DFT results

Task: estimate the PBEsol result for orthorhombic Ta4SiCN2 (Pmm2).
Answer: formation energy -0.51 eV/atom

Task: estimate the PBEsol result for trigonal ScTi3Sb2P2 (P3m1).
Answer: formation energy -1.05 eV/atom

Task: estimate the r2SCAN+D3(BJ) result for trigonal TiVI6 (P-31m) (remark: not the ground state).
Answer: formation energy -1.12 eV/atom

Q: What does OFR2 give for hexagonal Ni6InSb (P-6m2) (remark: doubtful: it includes the strain energy of another functional's geometry)?
A: The formation energy is -0.12 eV/atom.